DFT results

transition-state theory on rev-vdW-DF2//r2SCAN+rVV10 predicts that H2 adsorbed on amorphous Si3N4 with 4.3 NH2 and 4.3 NH per nm², carrying the product of RuCpEt(CO)2 → RuC9H10O2* (with new covalent bonds) (surface cell area 1.16 nm²) (remark: not checked against measurements; one patch of a glass that a learned potential made; the reference surface relaxed to a lower form; the slab has a lower form) has a log10 of the rate constant of molecular desorption in s⁻¹ (350 °C) of 13.1 and a log10 of the rate constant of molecular desorption in s⁻¹ (450 °C) of 13.0.
transition-state theory on optB88-vdW//r2SCAN+rVV10 predicts that the reaction Ru(tmm)(CO)3 → Ru(tmm)(CO)2* + CO (Ru(tmm)(CO)3 = tricarbonyl(trimethylenemethane)ruthenium) at a full inhibitor layer of 1,3-diisopropylimidazol-2-ylidene (bound by IiPr + H* → C9H17N2*; 0.7 per nm²) on methylated a-SiO₂ slab modeling SiOCH, bearing 2.8 Si-CH₃ groups and 1.4 OH groups per nm² (supercell area 1.45 nm², p_gas = 10 Pa) (remark: not checked against measurements; from a constrained structure, not a true saddle; one patch of a glass that a learned potential made; the slab may have a lower form; with estimated vibrations) has a log10 of the rate constant of the reaction from the adsorbed state in s⁻¹ (250 °C) of -11.4.
r2SCAN+rVV10 predicts that the reaction Si-H* + MoCl5 → Si-Cl* + MoHCl4 at a full inhibitor layer of butanethiol (bound by BuSH + NH2* → C4H9S* + NH3; 3.4 per nm²), less one molecule per cell, on NH₂- and H-passivated Si(100)-(2×1) with one of each on every dimer and the NH₂ groups lined up on a single side of the row (surface cell area 1.18 nm²) (remark: not checked against measurements) has a reaction energy (from the separated reactants to the adsorbed products) of -0.88 eV and a reaction energy (from the separated reactants to the separated products) of -0.14 eV.
HSE06-D3(BJ)//r2SCAN+rVV10 gives the reaction Co(C5H5)* + H2 → CoH* + CpH on Cu2O(100) with 5.6 bridging OH per nm² (a model of copper's native oxide), carrying the product of O-H* + CoCp2 → O-Co(C5H5)* + CpH (1.43 nm² cell) (remark: not checked against measurements; a bond of the adsorbed molecule is much longer than in the gas; a spin crossing wasn't calculated; the precursor's own reaction is doubtful) an activation barrier (from the adsorbed state) of 0.83 eV.
ωB97M-V//r2SCAN+rVV10 gives an inhibitor layer of (dimethylamino)dimethyl(octyl)silane (bound by SiMe2(nOct)(NMe2) + H* → SiC10H23* + C2H7N) on OH-terminated amorphous HfO₂ (6.7 OH nm⁻²) (surface cell area 1.19 nm²) (remark: r2SCAN+rVV10 missed its lab check on layers' densities and losses; one patch of a glass that a learned potential made; sensitive to the site; this layer may not form) a saturation coverage (until sites run out or further molecules gain over 1.0 eV less than the first) of 3.3 molecules per nm².
transition-state theory on rev-vdW-DF2//r2SCAN+rVV10 predicts that triethylaluminium adsorbed on a full inhibitor layer of butanethiol (bound by BuSH → C4H9S* + ½ H2; 5.7 per nm²), less one molecule per cell, on clean (0001) facet of Ru (supercell area 1.57 nm², p_gas = 10 Pa) (remark: not checked against measurements; with estimated vibrations) has a log10 of the equilibrium fractional coverage by the intact molecule, ignoring reactions (250 °C) of -10.0.
rev-vdW-DF2//r2SCAN+rVV10 gives the reaction Ru(EtCp)2 → C14H17Ru* + H* (by C-H scission; Ru(EtCp)2 = bis(ethylcyclopentadienyl)ruthenium) on (0001) surface of cobalt with all fcc hollow sites occupied by hydrogen atoms (surface cell area 0.84 nm²) (remark: not checked against measurements) a reaction energy (from the separated reactants to the adsorbed products) of 1.09 eV.
transition-state theory on optB88-vdW//r2SCAN+rVV10 gives the reaction HfCl4 → HfCl3* + Cl* at a full inhibitor layer of (dimethylamino)trimethylsilane (bound by SiMe3(NMe2) + H* → SiC3H9* + C2H7N; 2.8 per nm²), less one molecule per cell, on hydroxylated w-ZnO(0001) with 5.6 bridging OH nm⁻² (supercell area 1.44 nm², p_gas = 10 Pa) (remark: not checked against measurements; the polar slab has an unscreened field; with estimated vibrations) a log10 of the rate constant of the reaction from the adsorbed state in s⁻¹ (250 °C) of 7.4.
HSE06-D3(BJ)//r2SCAN+rVV10 predicts that the reaction HfCp(NMe2)3 → Hf(C5H5)(NMe2)2* + NMe2* (with further changes of bonds; HfCp(NMe2)3 = (cyclopentadienyl)tris(dimethylamido)hafnium) on amorphous InGaZnO4 with 6.9 OH per nm² (1.16 nm² cell) (remark: not checked against measurements; one patch of a glass that a learned potential made; other bonds change too; the slab has a lower form) has a reaction energy (from the separated reactants to the adsorbed products) of -1.36 eV.
r2SCAN+rVV10 gives tetrakis(dimethylamido)hafnium adsorbed on clean (111) facet of Rh (surface cell area 0.99 nm²) (remark: crowded by its periodic images; r2SCAN+rVV10's magnetism here may be an artefact) a shortest distance from the molecule's Hf to the surface's Rh of 2.77 Å, a shortest distance from the molecule's N to the surface's Rh of 2.17 Å, an elongation of the molecule's most stretched Hf-N bond on adsorption of 5 % and a net Bader charge of the adsorbed molecule of 0.26 e.
r2SCAN+rVV10 predicts that the reaction [C7H8N]* + Ru(EtCp)2 → EtCp* + [C7H8N]Ru(EtCp) (Ru(EtCp)2 = bis(ethylcyclopentadienyl)ruthenium) at a full inhibitor layer of p-toluidine (bound by toluidine → C7H8N* + ½ H2; 4.0 per nm²) on clean (111) facet of Cu (surface cell area 1.48 nm²) (remark: not checked against measurements; a higher saddle may lie on the way; a surface atom is drawn up, over an unknown barrier; an inhibitor lifts off the surface, over an unknown barrier; from a constrained structure, not a true saddle; the products lie above the transition state) has a transition-state energy (relative to the separated reactants) of 3.75 eV.
optB88-vdW//r2SCAN+rVV10 gives tricarbonyl(trimethylenemethane)ruthenium adsorbed on a full inhibitor layer of 1,3-dimethylimidazol-2-ylidene (bound by IMe → C5H7N2* + ½ H2; 3.4 per nm²), less one molecule per cell, on clean (100)-oriented TiN surface (surface cell area 1.78 nm²) (remark: not checked against measurements) a molecular adsorption energy (negative if bound) of -0.89 eV.
r2SCAN+rVV10 gives the reaction Ru(C5H5)(CO)2* + H2 → RuH(C5H5)(CO)2* + H* (with that H on an atom that held the fragment) on amorphous TiO₂ (4.1 OH/nm²) after O-H* + RuCpEt(CO)2 → O-Ru(C₅H₅)(CO)₂* + C₂H₆ (surface cell area 1.46 nm²) (remark: one patch of a glass that a learned potential made) a H-O distance at the transition state (a bond that the reaction forms) of 1.97 Å, a Ru-H distance at the transition state (a bond that the reaction forms) of 2.31 Å, a H-H distance at the transition state (a bond that the reaction breaks) of 0.77 Å, a lower bound on the transition state's imaginary frequency of 356 cm-1 and a zero-point correction to the transition-state energy (relative to the separated reactants) of 0.08 eV.
transition-state theory on rev-vdW-DF2//r2SCAN+rVV10 gives the reaction MoO2(acac)2 → C10H13MoO6* + H* (by C-H scission; MoO2(acac)2 = bis(acetylacetonato)dioxomolybdenum) at a full inhibitor layer of aniline (bound by aniline → C6H6N* + ½ H2; 2.7 per nm²), less one molecule per cell, on clean (110) facet of W (supercell area 1.48 nm², p_gas = 10 Pa) (remark: not checked against measurements; with estimated vibrations) a Arrhenius activation energy of the reaction from the adsorbed state (250 °C) of 0.91 eV, a log10 of the rate constant of the reaction from the adsorbed state in s⁻¹ (250 °C) of 4.3, a log10 of the reverse rate constant in s⁻¹ (250 °C) of 6.6 and a log10 of the reaction probability per collision (250 °C) of 0.0.
optB88-vdW//r2SCAN+rVV10 predicts that H2O adsorbed on a full inhibitor layer of trimethoxy(propyl)silane (bound by Si(nPr)(OMe)3 → SiC6H15O3* + ½ H2; 1.8 per nm²) on clean (111) facet of Pt (surface cell area 1.67 nm²) (remark: r2SCAN+rVV10 missed its lab check on layers' densities and losses) has a molecular adsorption energy (negative if bound) of -0.53 eV.
transition-state theory on optB88-vdW//r2SCAN+rVV10 gives the reaction [C6H5N]H* + Hf(NMe2)4 → [C6H5N]Hf(NMe2)3* + HNMe2 (Hf(NMe2)4 = tetrakis(dimethylamido)hafnium) at a full inhibitor layer of aniline (bound by aniline → C6H6N* + ½ H2; 3.4 per nm²) on bare WC(0001) with an outermost W layer (supercell area 0.88 nm², p_gas = 10 Pa) (remark: not checked against measurements; the layer has a lower form; with estimated vibrations) a log10 of the reverse rate constant in s⁻¹ (250 °C) of 3.8, a Arrhenius activation energy of desorption of the gaseous product (250 °C) of 1.06 eV, a log10 of the rate constant of desorption of the gaseous product in s⁻¹ (250 °C) of 8.2 and a log10 of the reaction probability per collision (250 °C) of -1.7.
transition-state theory on optB88-vdW//r2SCAN+rVV10 gives the reaction O-H* + Hf(MeCp)2Me(OMe) → O-Hf(MeCp)2(OMe)* + CH4 (Hf(MeCp)2Me(OMe) = methoxo(methyl)bis(methylcyclopentadienyl)hafnium) on amorphous Si₂N₂O surface terminated with 1.7 NH₂, 3.4 OH and 3.4 NH groups per nm² (supercell area 1.18 nm², p_gas = 10 Pa) (remark: r2SCAN+rVV10 missed its lab check on sticking probabilities; its edge-sharing tetrahedra may be unusually reactive; one patch of a glass that a learned potential made; the slab has a lower form; with estimated vibrations) a log10 of the net rate per site in s⁻¹, ignoring competing reactions (150 °C) of -0.4, a log10 of the net rate per site in s⁻¹, ignoring competing reactions (250 °C) of -0.7, a log10 of the net rate per site in s⁻¹, ignoring competing reactions (350 °C) of -1.3 and a log10 of the net rate per site in s⁻¹, ignoring competing reactions (450 °C) of -1.7.
transition-state theory on r2SCAN+rVV10 predicts that the reaction [C5H4N]* + HfCl4 → Cl* + [C5H4N]HfCl3* at a full inhibitor layer of pyridine (bound by pyridine → C5H4N* + H*; 3.8 per nm²), less one molecule per cell, on bare C54 TiSi₂(001) surface (supercell area 1.57 nm², p_gas = 10 Pa) (remark: not checked against measurements; a lower path may exist; from a constrained structure, not a true saddle; the slab has a lower form; the top may be a constrained point on the way into the layer; with estimated vibrations) has a log10 of the rate constant of the reaction from the adsorbed state in s⁻¹ (250 °C) of -6.0.
transition-state theory on HSE06-D3(BJ)//r2SCAN+rVV10 predicts that the reaction O-H* + HfCl4 → O-HfCl3* + HCl at a full inhibitor layer of bis(dimethylamino)dimethylsilane (bound by SiMe2(NMe2)2 + H* → SiC4H12N* + C2H7N; 1.8 per nm²) on OH-terminated amorphous Al₂O₃ (7.2 OH nm⁻²) (supercell area 1.11 nm², p_gas = 10 Pa) (remark: not checked against measurements; a lower path may exist; from a constrained structure, not a true saddle; one patch of a glass that a learned potential made; the separated products may be too high; the slab has a lower form; the top may be a constrained point on the way into the layer; with estimated vibrations) has a log10 of the net rate per site in s⁻¹, ignoring competing reactions (150 °C) of -1.7 and a log10 of the net rate per site in s⁻¹, ignoring competing reactions (250 °C) of 1.0.
transition-state theory on rev-vdW-DF2//r2SCAN+rVV10 gives the reaction Ru(EtCp)2 → C14H17Ru* + H* (by C-H scission, and then H2O leaves to the gas; Ru(EtCp)2 = bis(ethylcyclopentadienyl)ruthenium) at a full inhibitor layer of (dimethylamino)trimethylsilane (bound by SiMe3(NMe2) + H* → SiC3H9* + C2H7N; 2.8 per nm²), less one molecule per cell, on wurtzite CoO(0001) with 5.7 bridging OH per nm² (a model of native cobalt oxide) (supercell area 1.40 nm², p_gas = 10 Pa) (remark: not checked against measurements; this method nearly closes the oxide's gap; with estimated vibrations) a log10 of the net rate per site in s⁻¹, ignoring competing reactions (150 °C) of -2.0, a log10 of the net rate per site in s⁻¹, ignoring competing reactions (250 °C) of -1.9 and a log10 of the net rate per site in s⁻¹, ignoring competing reactions (350 °C) of -1.9.
transition-state theory on ωB97M-V//r2SCAN+rVV10 predicts that Mo(CO)6 adsorbed on Si0.5Ge0.5(100), with OH on each dimer's Si and H on its Ge, on alternate sides of the row (1.22 nm² cell, gas at 10 Pa) (remark: not checked against measurements; one random arrangement of the alloy) has a log10 of the equilibrium fractional coverage by the intact molecule, ignoring reactions (250 °C) of -7.3.
optB88-vdW//r2SCAN+rVV10 predicts that the reaction O-H* + Ru(EtCp)(dmpd) → O-Ru(EtCp)* + Hdmpd (Ru(EtCp)(dmpd) = (2,4-dimethylpentadienyl)(ethylcyclopentadienyl)ruthenium) on amorphous MoO3 with 4.1 OH per nm² (a model of molybdenum's native oxide) (1.46 nm² cell) (remark: r2SCAN+rVV10 missed its lab check on barriers; from a constrained structure, not a true saddle; one patch of a glass that a learned potential made) has a transition-state energy (relative to the separated reactants) of -0.87 eV.
transition-state theory on rev-vdW-DF2//r2SCAN+rVV10 predicts that the reaction Al(iBu)3 → C12H26Al* + H* (by C-H scission; Al(iBu)3 = triisobutylaluminium) at a full inhibitor layer of butanethiol (bound by BuSH → C4H9S* + ½ H2; 5.9 per nm²) on clean (110) facet of Mo (supercell area 1.54 nm², p_gas = 10 Pa) (remark: not checked against measurements; from a constrained structure, not a true saddle; the final products' energy is unknown; the inhibitors move aside, over an unknown barrier; with estimated vibrations) has a log10 of the net rate per site in s⁻¹, ignoring competing reactions (150 °C) of -38.4, a log10 of the net rate per site in s⁻¹, ignoring competing reactions (250 °C) of -31.7 and a log10 of the net rate per site in s⁻¹, ignoring competing reactions (350 °C) of -27.2.
transition-state theory on r2SCAN+rVV10 gives the reaction C5H14NSi* → CH2* + C4H12NSi* at a full inhibitor layer of (dimethylamino)trimethylsilane (bound by SiMe3(NMe2) → SiC5H14N* + ½ H2; 0.9 per nm²) on NiSi(010) without adsorbates, in the Pnma convention that takes b as the shortest axis (surface cell area 1.13 nm²) (remark: this method missed its lab check on layers' densities and losses; the slab has a lower form; with estimated vibrations) a Arrhenius activation energy of the forward reaction (250 °C) of 2.04 eV, a log10 of the prefactor of the forward reaction in s⁻¹ (250 °C) of 13.3, a log10 of the rate constant of the forward reaction in s⁻¹ (250 °C) of -6.3 and a log10 of the forward rate per site in s⁻¹, ignoring the reverse reaction (250 °C) of -6.3.
optB88-vdW//r2SCAN+rVV10 predicts that the reaction O-H* + HfCpCl3 → O-Hf(C5H5)Cl2* + HCl (HfCpCl3 = trichloro(cyclopentadienyl)hafnium) on non-crystalline RuO₂ skin on Ru(0001) carrying 3.8 OH groups per nm² (native oxide of ruthenium, modelled) (surface cell area 1.57 nm²) (remark: r2SCAN+rVV10 missed its lab check on barriers; a higher saddle may lie on the way; its electronic state is in doubt; one patch of a glass that a learned potential made; other bonds change too) has a transition-state energy (relative to the separated reactants) of -0.41 eV.
transition-state theory on r2SCAN+rVV10 predicts that bis(ethylcyclopentadienyl)ruthenium adsorbed on a full inhibitor layer of aniline (bound by aniline → C6H6N* + ½ H2; 4.3 per nm²) on clean (110)-oriented NiAl surface (surface cell area 0.92 nm²) (remark: not checked against measurements; with estimated vibrations) has a Arrhenius activation energy of molecular desorption (250 °C) of 0.64 eV, a log10 of the prefactor of molecular desorption in s⁻¹ (250 °C) of 18.2, a log10 of the rate constant of molecular desorption in s⁻¹ (150 °C) of 10.6, a log10 of the rate constant of molecular desorption in s⁻¹ (250 °C) of 12.1 and a log10 of the rate constant of molecular desorption in s⁻¹ (350 °C) of 13.0.